First-principles data

Within rev-vdW-DF2, the sublimation 1/3 Sn3(Me)6S3(s) → SnC2H6S(g) (molecular solid, P21/c, 8 f.u. per primitive cell) (remark: this method missed its lab check on differences between like compounds; probably too high, as the crystal has no thermal expansion or disorder) is found to have an entropy change on sublimation at 298 K and 1 bar of 196 J/(mol K). Within rev-vdW-DF2, solid La(thd)3(bipy) (molecular crystal, space group P-1, 2 formula units per primitive cell, hypothetical packing copied from the Dy analogue) (remark: this method missed its lab check on differences between like compounds; probably too high, as the crystal has no thermal expansion or disorder; a very soft mode may overstate the entropy and pressure) is found to have an entropy change on sublimation at 298 K and 1 bar of 364 J/(mol K).